## free-standing (001) slab of polar orthorhombic (Pca21) ZrO2 with 6 cation layers, c-axis polarization, 1×2 cell (53 Å²) containing 1 O vacancy and 2 Dy in place of Zr, the dopants in the outermost cation plane on the P+ side, with 2 OH⁻ adsorbed on P+ and 2 H⁺ on P−
r2SCAN+rVV10 results
remark: not checked against measurements; includes a lasting rearrangement of the host
energy of solution per Dy ion, bixbyite Dy2O3 taken up, monoclinic ZrO2 given off: -0.215 eV per Dy